With PBEsol ΔSCF on r²SCAN+rVV10 geometries, we obtain for a surface Mo atom (bonded to 10 Mo, and to C and 2 O of the adsorbate; 0.1 Å above the adsorbate-free surface's top heavy atom) beside intact adsorbed CO2 on uncovered (110) face of molybdenum (surface coverage 0.89 nm⁻²) (remark: at best metastable, as a reacted form is lower) a binding energy of the Mo 3d5/2 photoemission line (zero at the Fermi level, calibrated using one measured line) of 227.93 eV and a XPS chemical shift of Mo 3d5/2 from the substrate component of 0.03 eV.